Simulation summary

formula	symmetry	case	method	remark	result	measured
TaMoS2Se2	P3m1, #156	P_{S} (next to 3 Mo), -1.5% biaxial strain in the (0001) plane, 1/8 doping	MACE-MPA-0 (machine-learned potential)	doubtful: it includes the strain energy of another functional's geometry	substitutional energy 1.35 eV	-
2H-SiC	P63mc	(10-10) surface, 5.4 Å film, hydrogen-capped	HSEsol	-	calculated band gap 4.39 eV	bulk SiC (2H, P63mc): band gap = 3.2 eV